Simulation summary

crystal; space group; case; functional; electronic density of states near the Fermi level (within about 0.4 eV) [states/eV per atom]
tetragonal Hf3MnIr2; P4/mmm; Ir_Mn^0 defect, 24-atom cell; DFT-HSE06; 0.406